Computed values

ωB97M-V/SMD//B3LYP-D4 gives the second transition state in the aqueous cleavage of the Si-Si bond of Si(OH)$_{3}$-SiF$_{3}$ (a cluster model of silicon) by HF (3 further explicit waters, etchant at 1 mol/L, associative path; at this point: Si-Si breaks) a Si-Si Wiberg bond order (bond to the leaving group) of 0.36, an intrinsic atomic orbital charge on the central Si of 1.83 e and an intrinsic atomic orbital charge on the leaving Si of 1.17 e.
transition-state theory on HSE06-D3(BJ) on r²SCAN+rVV10 geometries gives one He atom on free-standing monolayer 1H-MoS2 with a vacancy of one Mo and all its six S neighbours (remark: not checked against measurements; the empty opening is metastable; rough, by a factor of ten or more; no tunnelling) a log10 of the rate of crossing the barrier through the sheet in s⁻¹ (per opening, from the gas at 1 bar, 25 °C) of 3.3 and a log10 of the rate of crossing the barrier through the sheet in s⁻¹ (per opening, from the gas at 1 bar, 400 °C) of 5.7.
optB88-vdW//rev-vdW-DF2 predicts that the reaction SiH3N(CH3)2* → N(CH3)2* + SiH3* on Si-terminated CoSi2(111) precovered with 16.1 Si per nm² (1.12 nm² cell) (remark: the same calculation in rev-vdW-DF2 missed its lab check on clean surfaces' barriers) has an activation barrier from the adsorbed reactant of 0.43 eV and an energy of the transition state relative to the gas-phase reactant of -0.39 eV.
HSE06-D3(BJ)//r²SCAN+rVV10 predicts that the reaction O-GaEt2* + H2O2 → O-GaEt(OOH)* + C2H6 (co-reactant's ligand exchange; following O-H* + GaEt3 → O-GaEt2* + C2H6; the grafted Ga is bonded to one O and one OH of the surface) on (101) surface of α-cristobalite SiO$_{2}$ with 4.9 Q³ silanols per nm² (1.63 nm² surface cell) has a calculated gap of the thin slab with its surface states (before the step) of 5.45 eV, a highest occupied level of the slab (before the step, relative to vacuum) of -6.72 eV, a lowest unoccupied level of the slab (before the step, relative to vacuum) of -1.28 eV, a calculated gap of the thin slab with its surface states (at the transition state) of 6.27 eV, a calculated gap of the thin slab with its surface states (after the step, with any gaseous product gone) of 5.68 eV and a highest occupied level of the slab (after the step, with any gaseous product gone, relative to vacuum) of -7.23 eV.
r²SCAN gives N on O's site next to a vacancy of O in bixbyite In2O3 in Ia-3 (net spin 1 μB at charge +2 and 0 μB at charge +1, in a metastable form at charge +2) (remark: one charge is never the lowest (negative U); the host also self-traps holes; such barriers missed their lab check, and real ones can be far lower) a classical capture barrier from the configuration-coordinate curves (hole capture at charge +1) of 0.07 eV.
HSE gives the (V$_{\mathrm{Ga}}$ + Ca$_{\mathrm{Ga}}$) complex in gallium(III) nitride (μ$_{tot}$(q = +2) = 2 μB, μ$_{tot}$(q = +1) = 1 μB) (remark: the same atoms are lower as another defect; such values missed their lab check) a relaxation energy (charge +2, from the geometry of charge +1) of 0.67 eV, a Huang Rhys factor (charge +2, from the geometry of charge +1) of 19, an effective phonon energy (charge +2, along the +2/+1 configuration coordinate) of 31 meV, a relaxation energy (charge +1, from the geometry of charge +2) of 0.62 eV, a Huang Rhys factor (charge +1, from the geometry of charge +2) of 17 and an effective phonon energy (charge +1, along the +2/+1 configuration coordinate) of 31 meV.
DD-PBE0 on HSE06 geometries predicts that Nb on Hf's site next to Sn on Hf's site in monoclinic HfO2 in P21/c (charge 0, spin 1/2, about C1 symmetry, nucleus: O with 1 Nb at 2.16 Å and 3 Hf at 2.16 to 2.26 Å, 2.16 Å from the atom with the most spin) has an isotropic ¹⁷O hyperfine coupling a of 0.64 MHz, an axial ¹⁷O hyperfine coupling b (A∥ = a + 2b) of -4.39 MHz, a quadrupole coupling eQVzz/h of ¹⁷O of -1.13 MHz and a net spin on the atom (in its Voronoi cell) of 0.038 electrons.
r²SCAN predicts that InAlP$_{2}$ (P-4m2) at a substitutional Be doping level of 1.4×10²¹/cm³ (12.5% of Al positions) (neutral dopants arranged periodically in an ordered alloy, fixed undoped r2SCAN cell, without spin-orbit interaction) (remark: not checked against measurements) has a Fermi level below the valence band edge (undoped host with as many holes in jellium) of 0.294 eV.
RPBE ΔSCF on r²SCAN+rVV10 geometries predicts that an F atom (bonded to Si; one of 2 alike) of intact adsorbed SiF2 on NiSi(010) (clean surface, Pnma indexing, b = shortest axis) (adsorbed at an areal density of 0.89/nm²) (remark: not checked against measurements; the thin slab distorts; the surface is metastable, as it has a lower form; at best metastable, as a reacted form is lower) has a core-level F 1s binding-energy shift (relative to F bonded to Si in gaseous SiF2, after adding the adsorbate-free surface's work function) of -2.95 eV.
r²SCAN gives a free-standing [001] NW (diameter 0.93 nm) of orthorhombic zirconium disilicide in Cmcm (Zr$_{5}$Si$_{10}$ per period, 15 atoms in total) (remark: partly reconstructed from the ideal cut; magnetic here, unlike the bulk, perhaps spuriously) a density of states at the Fermi level of 0.158 states/(eV atom).
r²SCAN predicts that indium at the coincidence-lattice interface of rhodium (111) with the (0001) face of β-phase Si$_{3}$N$_{4}$ (substitution at the most compressed Rh site, coverage one solute per 1.56 nm², 25 and 3 surface cells matched, relative rotation 30°, Si$_{3}$N$_{4}$ strained 2% and 2%) (remark: not checked against measurements; an idealized interface, with no sites tried inside the Si3N4) has a segregation energy from a substitutional site in bulk Rh (negative if bound) of 0.42 eV.
RPBE on r²SCAN geometries predicts that substitutional Bi on the Ti site in amorphous TiN (site average) (remark: not checked against measurements; a learned potential made the glass; only 2 sites gave a value; sites were chosen for an easy hop of the host's atom) has a barrier to hop into a neighbouring Ti vacancy of 0.31 eV.
harmonic free energies on rev-vdW-DF2 predicts that an overlayer of NH$_{3}$ on Al-terminated Ni$_{2}$Al$_{3}$(10$\bar{1}$1) (1.21 nm² surface supercell) (remark: not checked against measurements; rough, and ignores reactions) has an equilibrium coverage (200 °C, under 10 Pa of NH3) of 0.0 per nm², an equilibrium coverage (300 °C, under 10 Pa of NH3) of 0.0 per nm² and an equilibrium coverage (400 °C, under 10 Pa of NH3) of 0.0 per nm².
B3LYP-D4/C-PCM gives the second intermediate in the aqueous cleavage of the Si-N bond of Si(NH2)3-NH2 (a cluster model of silicon nitride) by OH⁻ (2 further explicit waters, etchant at 1 mol/L, associative path; at this point: adduct) a Si-N distance (bond to the leaving group) of 2.052 Å, a Si-O distance (new bond) of 1.760 Å and an angle between the new bond and the bond to the leaving group of 178 degrees.
GGA-PBEsol predicts that a BaTiO$_{3}$-based perovskite alloy with 4 Na on the Ba sublattice and 4 Ta on the Ti sublattice per 8 formula units (one SQS realization, cell and ions fully relaxed at 0 GPa, Cc, axes a$_{pc}$ ≤ b$_{pc}$ ≤ c$_{pc}$) (remark: not checked against measurements; includes local shifts around the defects) has a mean polar displacement of Ti along a of 0.039 Å, a mean polar displacement of Ti along b of 0.076 Å and a mean polar displacement of Ti along c of 0.076 Å.
r²SCAN with a full core hole predicts that an O atom (neighbours Ga at 1.85 Å (which has 4 O), In at 2.14 Å (5 O), In at 2.18 Å (5 O); 2.61 Å from the defect) at an O vacancy (charge 0; the missing O was bonded to 3 In and 1 Ga; nearest metals In at 1.5 Å, In at 2.4 Å, Ga at 2.5 Å, In at 2.6 Å and In at 2.8 Å) in amorphous InGaO_x (In/Ga = 3/1) (smeared by 1 eV, energy axis anchored to the peak position measured for ZnO) (remark: such values missed their lab check; a learned potential made the glass; it may ionize in a larger cell; includes a lasting rearrangement of the glass) has an onset of the O K-edge absorption (where the cross-section reaches 0.25 Mb) of 531.55 eV, a centroid of the O K-edge absorption (over 528 to 548 eV) of 538.33 eV, a peak energy of the O K-edge absorption (1st of 3 peaks) of 533.0 eV, a peak energy of the O K-edge absorption (2nd of 3 peaks) of 536.5 eV and a peak energy of the O K-edge absorption (3rd of 3 peaks) of 547.2 eV.
ωB97X-D3(BJ) gives the transition structure for formation of Ta(CH$_{3}$)$_{4}$I and Al(CH$_{3}$)$_{2}$I via gas-phase ligand exchange of Ta(CH$_{3}$)$_{3}$I$_{2}$ with Al(CH$_{3}$)$_{3}$ (on the singlet surface) a Al-I distance (forming bond) of 2.83 Å and a Al-I Mayer bond order (forming bond) of 0.34.
HSE predicts that the (Ta$_{\mathrm{Hf}}$ + Ga$_{\mathrm{Hf}}$) complex in ordered Hf$_{0.5}$Zr$_{0.5}$O$_{2}$ in Pc (polar orthorhombic phase, Hf and Zr in alternate (001) planes, charge +1, spin 1/2, about C1 symmetry, nucleus: Hf with 7 O at 2.03 to 2.37 Å, 2.37 Å from the atom with the most spin) (remark: a lower, rearranged state exists; the isotropic part lacks core polarization) has a principal ¹⁷⁷Hf hyperfine value (smallest in size) of -11.2 MHz, a principal ¹⁷⁷Hf hyperfine value (middle in size) of -11.9 MHz and a principal ¹⁷⁷Hf hyperfine value (largest in size) of -12.6 MHz.
r²SCAN predicts that a Ga atom (bonded to 5 O at 1.87 to 2.04 Å) in amorphous GaZnO_x (Ga/Zn = 1/2) (defect-free, melt-quenched sample 4) (remark: such values missed their lab check; a learned potential made the glass) has a quadrupole coupling C_Q of ⁷¹Ga of -7.5 MHz and a field-gradient asymmetry η of 0.86.
HSE predicts that interstitial Mg in diamond cubic Si in Fd-3m (charge +1, spin 1/2, about Td symmetry, nucleus: Si with 4 Si at 2.34 to 2.44 Å and 1 Mg at 2.50 Å, 2.5 Å from the atom with the most spin, mean of 4 alike) (remark: probably depends on the cell's size; sensitive to the k-mesh; the isotropic part lacks core polarization) has a principal ²⁹Si hyperfine value (smallest in size) of -32.5 MHz, a principal ²⁹Si hyperfine value (middle in size) of -33.9 MHz and a principal ²⁹Si hyperfine value (largest in size) of -33.9 MHz.
RPBE//rev-vdW-DF2 gives the reaction HCOOH* → CHOH* + O* on Ir(111) precovered with 2.9 PF3 per nm² (1.03 nm² cell) (remark: not checked against measurements) a reaction energy (each species adsorbed separately) of 0.42 eV.
r²SCAN gives an O atom (bonded to 2 Ga and 1 Zn; 2.78 Å from the defect) at an O vacancy holding one H (charge +1; as H on metal; the missing O was bonded to 2 Ga and 1 Zn; nearest metals Ga at 1.8 Å, Ga at 1.9 Å, Zn at 2.6 Å, Zn at 2.9 Å and Ga at 3.3 Å) in amorphous Ga-Zn oxide (Ga:Zn = 1:1) (remark: not checked against measurements; a learned potential made the glass; without the cell's charged background, about 0.2 eV higher per unit of positive charge; with the core hole its sign may differ) an initial-state O 1s binding-energy shift (relative to its element's mean in the defect-free film) of 0.17 eV and an initial-state O 1s binding-energy shift (relative to the same atom without the defect) of -0.06 eV.
LC-ωPBE-D3(BJ)/SMD//B3LYP-D4 gives the aqueous reaction CH3C(O)OOH + Si(OH)(GeH3)2(SiH3) → CH3COOH + Si(OH)(GeH3)(SiH3)(OGeH3) (undissociated molecules at 1 mol/L in pure water, no explicit solvent) (remark: checked against only a few measurements) a Gibbs energy of reaction at 25 °C of -442.5 kJ/mol.
GGA-PBEsol gives tetragonal indium metal in I4/mmm (bct, (011)[1$\bar{1}$1] shear, other stress components relaxed) (remark: the same calculation in r2SCAN missed its lab check; in r2SCAN the structure is unstable, or nearly so, even before it's strained; so low a stress is rough, and there may be a later peak; the functionals may not fail in the same way; earlier instabilities weren't tested) an ideal shear strength (first peak of the true stress) of 0.62 GPa.
r²SCAN gives a Ga atom (bonded to 4 O; 3.00 Å from the defect) at an O vacancy holding one H (charge -1; as H on metal; the missing O was bonded to 3 Ga; nearest metals Ga at 1.9 Å, Ga at 1.9 Å, Ga at 2.0 Å, Ga at 2.6 Å and Ga at 3.2 Å) in amorphous Ga2O3 (remark: such values missed their lab check; a learned potential made the glass; metals trap two of the electrons) a quadrupole coupling C_Q of ⁷¹Ga of 18.4 MHz and a field-gradient asymmetry η of 0.01.
HISS predicts that Cu on Zr's site in monoclinic ZrO2 in P21/c (net spin 1 μB at charge 0 and 0 μB at charge -1) (remark: the spin is unsure; a lower electronic state was found; such barriers missed their lab check, and real ones can be far lower) has a classical capture barrier from the configuration-coordinate curves (electron capture at charge 0) of 1.71 eV and a Marcus capture barrier (electron capture at charge 0) of 1.43 eV.
LDA gives anatase TiO$_{2}$:La,W (2 La and 1 W at Ti sites, 8-formula-unit cell) (lowest-energy configuration found, relaxed to zero stress, space group P1, parent anatase axes with a ≤ b, single domain at 0 K and constant strain) (remark: the same calculation in r2SCAN+rVV10 missed its lab check; the anatase cell is probably only metastable; the anatase cell is partly reconstructed) a middle principal static permittivity of 19.2 and a highest principal static permittivity of 24.2.
HSE06 on r²SCAN+rVV10 geometries predicts that non-polar orthorhombic (Pbcn) Hf0.5Zr0.5O2 with Mg on 6.25% of the cation sites and Ta on 12.5% of the cation sites (stress-free, one quasi-random Hf13Zr13Ta4Mg2O64 cell) (remark: not checked against measurements) has an energy relative to the polar Pca21 phase of -7.1 meV per formula unit.
rev-vdW-DF2 predicts that Cu(P(CH3)3)Cp adsorbed on Al-terminated θ-CuAl2(001) precovered with 2.7 CH3CH(CH2)CH3 per nm² (1.83 nm² surface supercell) (remark: the search may have missed a lower arrangement of the layer) has a net Bader charge on the adsorbate of -2.01 e, a work function change on adsorption of -0.49 eV and a highest harmonic wavenumber of the adsorbate of 3106 cm-1.
HISS gives O at the site of a nitrogen dangling bond with three Ga neighbours, near the interface of Si$_{3}$N$_{4}$ grown on the polar faces of GaN (in the GaN, 1.0 Å away from interface 2 with Si$_{3}$N$_{4}$, nitrogen face (000$\bar{1}$)) (remark: one site in one model; not checked against measurements) a passivation reaction energy (negative if exothermic) exchanging atoms with O2 molecules and N2 molecules (Fermi level at mid-gap of GaN) of -4.21 eV.
HSE06 on r²SCAN+rVV10 geometries predicts that antipolar orthorhombic Pbca Hf$_{0.5}$Zr$_{0.5}$O$_{2}$ with cation fractions of 9.38% scandium and 9.38% vanadium (fully relaxed Hf$_{13}$Zr$_{13}$Sc$_{3}$V$_{3}$O$_{64}$ supercell, one special quasi-random structure) (remark: not checked against measurements) has a highest filled level relative to the polar Pca21 phase's (aligned at the anions) of -0.07 eV and a lowest empty level relative to the polar Pca21 phase's (aligned at the anions) of 0.02 eV.
r²SCAN+rVV10 gives a short-circuited Pt(001)/BaTiO$_{3}$(001)/Pt(001) capacitor with a tetragonal P4mm film (17 cation planes thick, ending in TiO2, fcc Pt strained to fit the film, abrupt single-domain model, with Sn in place of all the outermost cations at its top interface, polarized toward the top interface, reached by spontaneous reversal from the opposite polarity) (remark: not checked against measurements) an out-of-plane zero-field polarization of the structure in the film's middle of 42.4 μC/cm², an electric displacement field in the film's middle of 44.1 μC/cm², an out-of-plane strain in the film's middle (relative to the bulk at the same in-plane lattice) of 0.9 % and a mean out-of-plane polar cation-anion offset in the bulk of 0.14 Å.